{"compound": "substrate-free Hf0.5Zr0.5O2 film with a thickness of 6 cation layers, cut parallel to the (100) plane of the polar Pca21 crystal", "system": "polar axis c, Hf and Zr in alternate planes, 1×2 cell, bare, doped with 1 Be for Hf and 1 O vacancy per 51 Å² cell, dopants in the outermost cation layer at the face with the lower vacuum level before doping", "method": "r²SCAN+rVV10", "remark": "not checked against measurements", "solution energy (taking up wurtzite BeO and giving off monoclinic HfO2) [eV per Be]": 0.233, "change on doping in the vacuum-level step (face with the higher vacuum level before doping minus face with the lower vacuum level before doping) [eV]": 0.02}